DFT results

formula & space group & case & theory & remark & result \\
\hline
PtNi2 & #164 & - & GGA-PBEsol & - & density of states N(E) averaged over approximately E_F ± 0.2 eV 1.581 states/eV per atom; average band velocity magnitude at E_F 2.861 10⁵ m/s; spin polarisation in the vicinity of the Fermi level -75.07 %; largest local spin magnetic moment μ_spin 0.737 μB \\
TiSnSe4 & P2/m & - & PBE+D3(BJ) & - & density of states N(E) averaged over approximately E_F ± 0.2 eV 0.289 states/eV per atom \\
KHg2 & - & (110) film, about 9 Å thick, with Ag for the outermost Hg & GGA-PBEsol & doubtful & density of states N(E) averaged over approximately E_F ± 0.2 eV 0.434 states/eV per atom \\
NbW3Ti2C6 (010) & #12 & 13.8 Å thick film & GGA-PBEsol & - & density of states N(E) averaged over approximately E_F ± 0.2 eV 0.413 states/eV per atom \\
Ag2Ti2SiGe (100) & #31 & 7.6 Å thick film & DFT-LDA & - & density of states N(E) averaged over approximately E_F ± 0.2 eV 0.956 states/eV per atom \\
RuNi2Cu2 (001) & #12 & 4.1 Å thick film & GGA-PBEsol & - & density of states N(E) averaged over approximately E_F ± 0.2 eV 1.075 states/eV per atom; spin polarisation in the vicinity of the Fermi level 7.39 %; largest local spin magnetic moment μ_spin 0.661 μB \\
hexagonal close-packed Pd (0001) & - & 13.7 Å thick film & GGA-PBEsol & - & density of states N(E) averaged over approximately E_F ± 0.2 eV 2.292 states/eV per atom \\
Te & Cmmm & (100) surface, 11.3 Å film & GGA-PBEsol & doubtful & density of states N(E) averaged over approximately E_F ± 0.2 eV 0.492 states/eV per atom \\
KIn4 (100) & #139 & 9.9 Å thick film & GGA-PBE & - & density of states N(E) averaged over approximately E_F ± 0.2 eV 0.549 states/eV per atom \\
Ta4VC5 & Immm & (010) surface, 6.6 Å film & GGA-PBEsol & - & density of states N(E) averaged over approximately E_F ± 0.2 eV 0.384 states/eV per atom \\
TiCoNiSi6 (100) & #107 & 7.3 Å thick film & r2SCAN+rVV10 & - & density of states N(E) averaged over approximately E_F ± 0.2 eV 0.362 states/eV per atom \\
delafossite PdCoO2 (11-20) & #166 & 7.0 Å thick film & GGA-PBE & - & density of states N(E) averaged over approximately E_F ± 0.2 eV 0.635 states/eV per atom \\
TiS & #187 & - & GGA-PBEsol & doubtful & density of states N(E) averaged over approximately E_F ± 0.2 eV 0.200 states/eV per atom \\
LaNi2Ge2 & I4/mmm & (100) surface, 8.3 Å film & GGA-PBEsol & - & density of states N(E) averaged over approximately E_F ± 0.2 eV 0.683 states/eV per atom \\
Sr2CuO4 (001) & #139 & 18.1 Å thick film & PBE+D3(BJ) & doubtful & density of states N(E) averaged over approximately E_F ± 0.2 eV 0.454 states/eV per atom \\
CaC2-type YC2 (100) & - & 7.2 Å thick film & DFT-LDA & - & density of states N(E) averaged over approximately E_F ± 0.2 eV 0.355 states/eV per atom \\